Simulation summary

* Sc8Te in #189: PBEsol + SOC plasma energy ħω_p along a 1.2 eV, ω_p (E ∥ c) 3.6 eV
* ferroelectric LiNbO3, mobile electrons: HSE06 + SOC thermopower S with 1e+18 carriers/cm³ at 900 K -850 uV/K, thermopower S with 1e+19 carriers/cm³ at 900 K -652 uV/K, thermopower S with 1e+20 carriers/cm³ at 900 K -453 uV/K, thermopower S with 1e+21 carriers/cm³ at 900 K -256 uV/K